DFT results

Compound & Space group & Case & Theory & Remark & ΔE$_{sub}$ [eV] \\
\hline
WGeSi & I4mm, tetragonal & antimony-for-germanium substitution (Sb$_\text{Ge}$), site fraction 1/9 & DFT (PBE) & - & 1.49 \\
hR6-CaSi$_{2}$ & - & tin-for-silicon substitution (Sn$_\text{Si}$) (site 1 of 2), site fraction 1/16 & DFT (PBEsol) & - & 0.54 \\
intermetallic RuCuAl$_{4}$ & I422, tetragonal & gallium-for-aluminum substitution (Ga$_\text{Al}$), site fraction 1/16 & PET-OMat-S (machine-learned potential) & - & 0.21 \\
shandite Rh$_{3}$Sn$_{2}$S$_{2}$ & R$\bar{3}$m, rhombohedral & bismuth-for-sulfur substitution (Bi$_\text{S}$), site fraction 1/8 & DFT (PBEsol) & - & 1.77 \\
wollastonite (CaSiO$_{3}$) & P$\bar{1}$, triclinic & gallium-for-silicon substitution (Ga$_\text{Si}$) (site 2 of 3), site fraction 1/6 & DFT (PBEsol) & - & 5.89 \\
naumannite (Ag$_{2}$Se) & - & tellurium-for-selenium substitution (Te$_\text{Se}$), site fraction 1/8 & LAK & doubtful: it includes the strain energy of another functional's geometry & 0.18 \\
tantalum niobium oxide (TaNbO$_{5}$) & P2/m, monoclinic & tungsten-for-niobium substitution (W$_\text{Nb}$), site fraction 1/4 & WC & doubtful: it includes the strain energy of another functional's geometry & 2.25 \\
W4S7Te & P3m1 & P substituting for S (site 2 of 7), 1 in 21 & DFT (PBE) & doubtful: it includes the strain energy of another functional's geometry & 1.54 \\
intermetallic AgAu & R$\bar{3}$m, rhombohedral & cadmium-for-silver substitution (Cd$_\text{Ag}$), site fraction 1/16 & optB88-vdW & doubtful: it includes the strain energy of another functional's geometry & -0.29 \\
Al$_{2}$InGaP$_{3}$As & Cm, monoclinic & zinc-for-aluminum substitution (Zn$_\text{Al}$) (next to 2 As and 2 P), site fraction 1/12 & r²SCAN+D3(BJ)-ATM & doubtful & 1.48 \\
Ti2CN & P4/mmm & Nb substituting for Ti (next to 4 C and 2 N), 1 in 16 & PET-MAD-S 1.6 (machine-learned potential) & - & 1.00 \\
zinc blende AlP & - & indium-for-aluminum substitution (In$_\text{Al}$), site fraction 1/16 & PET-OMAD-S+D3(BJ) (machine-learned potential) & - & 0.77 \\
rock salt PbSe & - & sulfur-for-selenium substitution (S$_\text{Se}$), site fraction 1/16 & PET-OMat-S (machine-learned potential) & - & 0.08 \\
SnGe3SSe3 & Pm & Br substituting for Se (next to 2 Ge and 1 Sn), 1 in 12 & rVV10 & - & -0.01 \\
Ga$_{6}$P$_{5}$As & R3, rhombohedral & silicon-for-gallium substitution (Si$_\text{Ga}$) (site 3 of 4), site fraction 1/12 & DFT (PBE) & - & 1.35 \\
Ga4AlN5 & R3m & Si substituting for Ga (site 2 of 4), 1 in 16 & DFT (PBEsol) & - & 0.15 \\
sinoite (Si$_{2}$N$_{2}$O) & - & boron-for-silicon substitution (B$_\text{Si}$), site fraction 1/12 & DFT (PBEsol) & doubtful: it includes the strain energy of another functional's geometry & 3.05 \\
WMoS$_{3}$Se & P3m1, trigonal & vanadium-for-tungsten substitution, site fraction 1/4 & PBE+D3(BJ) & - & -0.19 \\
In$_{3}$GaSe$_{3}$S & P3m1, trigonal & cadmium-for-indium substitution (Cd$_\text{In}$) (site 1 of 3), +3% biaxial strain in the (0001) plane (indexed on the ordered cell), 1 in 12 & MACE-MPA-0+D3(BJ) (machine-learned potential) & - & 0.53 \\
cobalt nickel silicide (CoNi$_{3}$Si$_{8}$) & Pmmm, orthorhombic & manganese-for-nickel substitution (Mn$_\text{Ni}$) (site 2 of 2), site fraction 1/6 & MACE-MPA-0 (machine-learned potential) & - & 0.38 \\
lithium vanadium aluminum oxide (Li$_{2}$VAlO$_{4}$) & P2/m, monoclinic & gallium-for-aluminum substitution (Ga$_\text{Al}$), site fraction 1/4 & DFT (PBE) & - & 3.06 \\
CdZn$_{2}$S$_{2}$Se & Imm2, orthorhombic & chlorine-for-selenium substitution (Cl$_\text{Se}$), site fraction 1/5 & revPBE+D3(BJ) & doubtful: it includes the strain energy of another functional's geometry & 0.77 \\
WSeS & P$\bar{6}$m2, hexagonal & chlorine-for-sulfur substitution (Cl$_\text{S}$), site fraction 1/8 & PET-MAD-S 1.6+D3(BJ) (machine-learned potential) & - & 0.80 \\
W3MoSe4Te4 & P3m1 & Br substituting for Se (site 3 of 4), 1 in 12 & DFT-LDA & doubtful: it includes the strain energy of another functional's geometry & 0.81 \\